First-principles data

Formula; Symmetry; Functional; Remark; Lowest optical-branch frequency at the BZ center (negative for an imaginary mode) [1/cm]
BaFI; F-43m, cubic; PBE+D3; doubtful; -65.16
GePdPt₃Si₃; Pm, monoclinic; PET-OMAD-S (machine-learned potential); -; 32.75